Calculated properties

| Crystal | Space group | System | Theory | Remark | WF [eV] |
|---|---|---|---|---|---|
| PdSeS | Pca21 | (100) surface, 11.5 Å film | PBEsol | - | 4.77 |
| NbTaP2 | Pc | (010) surface, 4.7-Å-thick slab | PBEsol | - | 4.67 |
| Cd2AsI | P3m1 | two-dimensional crystal, layer count 3 | LDA | doubtful | 4.55 |
| B2 ZnGd | - | (110) surface, 5.1-Å-thick slab | PBE | - | 3.29 |